{"formula": "MgAg2SiSe3S", "sg": "Cm", "xc": "r2SCAN", "shear modulus [GPa]": 16, "Young's modulus [GPa]": 43}